- trigonal BiCsGaH (P3m1), (112̄0) surface, 13.6 Å film: HSE06 hybrid DFT theoretical band gap 1.6 eV
- orthorhombic CdSb₂Sr₂ (Cmc2₁), (010) surface, 8.8 Å film: HSE12 theoretical band gap 1.3 eV